Calculated properties

When an O atom (bonded to 4 In; 3.57 Å from the defect) at an O vacancy (charge 0; the missing O was bonded to 3 In and 1 Ga; nearest metals Ga at 1.5 Å, In at 2.2 Å, In at 2.2 Å, In at 2.8 Å and In at 3.6 Å) in amorphous 10:1:1 indium-gallium-zinc oxide is calculated with LAK on r2SCAN geometries (remark: such values missed their lab check; a learned potential made the glass; the structure isn't a minimum in HSE06; includes a lasting rearrangement of the glass; the sign means little, as η is near 1), the electric quadrupole coupling constant C_Q of the O-17 nucleus is 0.47 MHz.
When an O atom (bonded to 1 In and 2 Ga at 1.79 to 2.22 Å) in amorphous 1:3:2 indium-gallium-zinc oxide (non-defective cell, melt-quench realization 8) is calculated with r2SCAN with semicore states (remark: such values missed their lab check; a learned potential made the glass), the electric quadrupole coupling constant C_Q of the O-17 nucleus is 5.39 MHz.
When an O atom (bonded to 1 Ga and 3 Zn at 1.90 to 2.12 Å) in amorphous 1:3:6 indium-gallium-zinc oxide (non-defective cell, melt-quench realization 7) is calculated with LAK on r2SCAN geometries (remark: such values missed their lab check; a learned potential made the glass), the electric quadrupole coupling constant C_Q of the O-17 nucleus is 1.22 MHz.
We ran r2SCAN on an O atom (bonded to 1 In and 2 Ga; 2.79 Å from the defect) at interstitial H (charge -1; as a hydroxyl; nearest metals Ga at 2.3 Å, Ga at 2.4 Å, Ga at 2.6 Å, Ga at 3.0 Å and In at 3.3 Å) in amorphous In-Ga oxide (In:Ga = 1:2) (remark: such values missed their lab check; a learned potential made the glass; metals trap two of the electrons, and in HSE06 such forms are almost never as stable as charge +1) and found that its electric quadrupole coupling constant C_Q of the O-17 nucleus is 4.47 MHz and its electric-field-gradient (EFG) asymmetry η is 0.69.
We ran r2SCAN on an O atom (bonded to 3 Ga; 3.85 Å from the defect) at interstitial H (charge -1; as a hydroxyl; nearest metals Ga at 2.3 Å, Ga at 2.6 Å, In at 2.7 Å, Ga at 2.8 Å and Ga at 3.1 Å) in amorphous indium gallium oxide with an atomic In:Ga ratio of 1:5 (remark: such values missed their lab check; a learned potential made the glass; metals trap two of the electrons, and in HSE06 such forms are almost never as stable as charge +1) and found that its electric quadrupole coupling constant C_Q of the O-17 nucleus is 4.75 MHz and its electric-field-gradient (EFG) asymmetry η is 0.41.
We ran LAK on r2SCAN geometries on an O atom (bonded to 2 In and 2 Ga; to 1 In and 2 Ga without the defect; 3.08 Å from the defect) at an O vacancy (charge +2; the missing O was bonded to 3 In; nearest metals In at 2.7 Å, In at 2.7 Å, Ga at 2.8 Å, In at 2.9 Å and In at 3.2 Å) in amorphous In-Ga oxide (In:Ga = 1:1) (remark: such values missed their lab check; a learned potential made the glass) and found that its electric quadrupole coupling constant C_Q of the O-17 nucleus is 3.57 MHz.
When an O atom (bonded to 3 Ga; 3.27 Å from the defect) at interstitial H (charge +1; as a hydroxyl; nearest metals Ga at 2.3 Å, Zn at 2.4 Å, Zn at 2.5 Å, Zn at 2.5 Å and Ga at 2.9 Å) in amorphous InGaZnO4 of low density (5.53 g/cm³) is calculated with r2SCAN (remark: such values missed their lab check; a learned potential made the glass; the sign means little, as η is near 1), the electric quadrupole coupling constant C_Q of the O-17 nucleus is 4.75 MHz and the electric-field-gradient (EFG) asymmetry η is 0.92.
We ran HSE06 on r2SCAN geometries on an O atom (bonded to 1 In and 3 Zn; 3.01 Å from the defect) at an O vacancy (charge 0; the missing O was bonded to 2 In and 2 Zn; nearest metals In at 1.5 Å, Zn at 2.0 Å, In at 2.5 Å, Zn at 2.5 Å and Zn at 3.3 Å) in amorphous indium zinc oxide with an atomic In:Zn ratio of 1:5 (remark: such values missed their lab check; a learned potential made the glass; includes a lasting rearrangement of the glass) and found that its electric quadrupole coupling constant C_Q of the O-17 nucleus is -2.38 MHz.
We ran LAK on r2SCAN geometries on an O atom (neighbours Ga at 1.84 Å (which has 4 O), Ga at 1.85 Å (5 O), Ga at 2.02 Å (4 O); 2.54 Å from the defect) at an O vacancy holding two H (charge 0; as two H on metals; the missing O was bonded to 2 Ga and 1 Zn; nearest metals Ga at 1.7 Å, Ga at 1.9 Å, Zn at 2.0 Å, Ga at 3.0 Å and Ga at 3.2 Å) in amorphous gallium zinc oxide with an atomic Ga:Zn ratio of 5:1 (remark: such values missed their lab check; a learned potential made the glass) and found that its electric quadrupole coupling constant C_Q of the O-17 nucleus is 5.02 MHz and its electric-field-gradient (EFG) asymmetry η is 0.16.
We ran HSE06 on r2SCAN geometries on an O atom (bonded to 1 In, 1 Ga and 1 Zn; 3.13 Å from the defect) at an O vacancy (charge 0; the missing O was bonded to 1 Ga and 3 Zn; nearest metals Ga at 1.4 Å, Zn at 1.7 Å, Zn at 1.7 Å, Zn at 2.3 Å and Zn at 3.3 Å) in amorphous 1:1:2 indium-gallium-zinc oxide (remark: such values missed their lab check; a learned potential made the glass) and found that its electric quadrupole coupling constant C_Q of the O-17 nucleus is 4.29 MHz.
When an O atom (bonded to 3 Ga; 2.48 Å from the defect) at an O vacancy (charge 0; the missing O was bonded to 2 In and 1 Ga; nearest metals Ga at 1.5 Å, In at 2.4 Å, In at 2.5 Å, Zn at 2.9 Å and Ga at 2.9 Å) in amorphous 2:3:1 indium-gallium-zinc oxide is calculated with HSE06 on r2SCAN geometries (remark: such values missed their lab check; a learned potential made the glass), the electric quadrupole coupling constant C_Q of the O-17 nucleus is 6.25 MHz.
We ran LAK on r2SCAN geometries on an O atom (bonded to 2 In and 1 Ga at 1.84 to 2.13 Å) in amorphous indium gallium oxide with an atomic In:Ga ratio of 2:1 (non-defective cell, melt-quench realization 8) (remark: such values missed their lab check; a learned potential made the glass) and found that its electric quadrupole coupling constant C_Q of the O-17 nucleus is 5.76 MHz.
We ran HSE06 on r2SCAN geometries on an O atom (bonded to 1 Ga and 2 Zn; 2.60 Å from the defect) at interstitial H (charge -1; as a hydroxyl; nearest metals Zn at 2.2 Å, Zn at 2.5 Å, Ga at 2.7 Å, Ga at 2.8 Å and Ga at 3.0 Å) in amorphous gallium zinc oxide with an atomic Ga:Zn ratio of 1:1 (remark: such values missed their lab check; a learned potential made the glass; metals trap two of the electrons) and found that its electric quadrupole coupling constant C_Q of the O-17 nucleus is 4.26 MHz.
When an O atom (bonded to 3 In and 1 Zn; 3.00 Å from the defect) at an O vacancy (charge +2; the missing O was bonded to 2 In and 2 Zn; nearest metals Zn at 2.1 Å, Zn at 2.5 Å, In at 2.5 Å, Zn at 2.9 Å and In at 2.9 Å) in amorphous indium zinc oxide with an atomic In:Zn ratio of 1:3 is calculated with r2SCAN (remark: such values missed their lab check; a learned potential made the glass; includes a lasting rearrangement of the glass), the electric quadrupole coupling constant C_Q of the O-17 nucleus is 2.57 MHz and the electric-field-gradient (EFG) asymmetry η is 0.42.
When an O atom (bonded to 2 Ga and 1 Zn at 1.82 to 1.95 Å) in amorphous gallium zinc oxide with an atomic Ga:Zn ratio of 2:1 (non-defective cell, melt-quench realization 6) is calculated with LAK on r2SCAN geometries (remark: such values missed their lab check; a learned potential made the glass), the electric quadrupole coupling constant C_Q of the O-17 nucleus is 4.52 MHz.
When an O atom (bonded to 2 Ga and 1 Zn; to 1 In, 2 Ga and 1 Zn without the defect; 2.59 Å from the defect) at interstitial H (charge -1; as a hydroxyl; nearest metals Zn at 2.4 Å, Ga at 2.5 Å, In at 2.6 Å, Zn at 2.7 Å and Zn at 2.7 Å) in amorphous 1:4:1 indium-gallium-zinc oxide is calculated with HSE06 on r2SCAN geometries (remark: such values missed their lab check; a learned potential made the glass; it may ionize in a larger cell; metals trap two of the electrons, and in HSE06 such forms are almost never as stable as charge +1), the electric quadrupole coupling constant C_Q of the O-17 nucleus is 1.64 MHz.
When an O atom (bonded to 3 In; 2.79 Å from the defect) at an O vacancy holding two H (charge +2; as one H on metal and a hydroxyl; the missing O was bonded to 4 In; nearest metals In at 2.1 Å, In at 2.3 Å, In at 2.5 Å, In at 2.6 Å and Ga at 3.3 Å) in amorphous 4:1:1 indium-gallium-zinc oxide is calculated with r2SCAN (remark: such values missed their lab check; a learned potential made the glass), the electric quadrupole coupling constant C_Q of the O-17 nucleus is 6.05 MHz and the electric-field-gradient (EFG) asymmetry η is 0.37.
We ran LAK on r2SCAN geometries on an O atom (bonded to 4 Zn; 3.01 Å from the defect) at an O vacancy holding one H (charge +1; as H on metal; the missing O was bonded to 5 Zn; nearest metals Zn at 2.1 Å, Zn at 2.1 Å, Zn at 2.4 Å, Zn at 2.4 Å and Zn at 2.8 Å) in amorphous gallium zinc oxide with an atomic Ga:Zn ratio of 1:5 (remark: such values missed their lab check; a learned potential made the glass) and found that its electric quadrupole coupling constant C_Q of the O-17 nucleus is -3.02 MHz.
We ran HSE06 on r2SCAN geometries on an O atom (bonded to 2 In and 2 Zn; to 2 In and 1 Zn without the defect; 3.73 Å from the defect) at an O vacancy holding one H (charge -1; as H on metal; the missing O was bonded to 2 In and 2 Zn; nearest metals In at 1.9 Å, Zn at 2.1 Å, Zn at 2.1 Å, In at 2.2 Å and Zn at 3.5 Å) in amorphous In-Zn oxide (In:Zn = 1:2) (remark: such values missed their lab check; a learned potential made the glass; it may ionize in a larger cell; metals trap two of the electrons, and in HSE06 such forms are almost never as stable as charge +1) and found that its electric quadrupole coupling constant C_Q of the O-17 nucleus is 3.11 MHz.
When an O atom (neighbours Zn at 2.09 Å (which has 3 O), In at 2.11 Å (5 O), In at 2.11 Å (5 O), In at 2.33 Å (6 O); 2.56 Å from the defect) at interstitial H (charge -1; as H on metal; nearest metals Zn at 1.6 Å, In at 1.9 Å, In at 2.8 Å, Ga at 3.1 Å and In at 3.4 Å) in amorphous 3:2:1 indium-gallium-zinc oxide is calculated with HSE06 on r2SCAN geometries (remark: such values missed their lab check; a learned potential made the glass; usually not the lowest form at this charge; includes a lasting rearrangement of the glass; the sign means little, as η is near 1), the electric quadrupole coupling constant C_Q of the O-17 nucleus is -1.82 MHz and the electric-field-gradient (EFG) asymmetry η is 0.96.
We ran r2SCAN with semicore states on an O atom (bonded to 3 Ga at 1.87 to 1.92 Å) in a-Ga$_2$O$_3$ (non-defective cell, melt-quench realization 6) (remark: such values missed their lab check; a learned potential made the glass) and found that its electric quadrupole coupling constant C_Q of the O-17 nucleus is 6.14 MHz.
When an O atom (bonded to 2 In and 2 Zn at 2.02 to 2.36 Å) in amorphous indium zinc oxide with an atomic In:Zn ratio of 5:1 (non-defective cell, melt-quench realization 6) is calculated with r2SCAN with semicore states (remark: such values missed their lab check; a learned potential made the glass; the sign means little, as η is near 1), the electric quadrupole coupling constant C_Q of the O-17 nucleus is 3.18 MHz.
When an O atom (bonded to 4 In at 2.20 to 2.25 Å) in a-In$_2$O$_3$ (non-defective cell, melt-quench realization 7) is calculated with LAK on r2SCAN geometries (remark: such values missed their lab check; a learned potential made the glass; the sign means little, as η is near 1), the electric quadrupole coupling constant C_Q of the O-17 nucleus is 1.39 MHz.
When an O atom (neighbours Ga at 1.87 Å (which has 4 O), In at 2.08 Å (5 O), In at 2.19 Å (6 O); 3.76 Å from the defect) at an O vacancy (charge 0; the missing O was bonded to 2 In, 1 Ga and 1 Zn; nearest metals Zn at 1.5 Å, Ga at 1.6 Å, In at 2.7 Å, In at 2.7 Å and Zn at 3.2 Å) in amorphous 2:1:2 indium-gallium-zinc oxide is calculated with LAK on r2SCAN geometries (remark: such values missed their lab check; a learned potential made the glass), the electric quadrupole coupling constant C_Q of the O-17 nucleus is 3.56 MHz and the electric-field-gradient (EFG) asymmetry η is 0.32.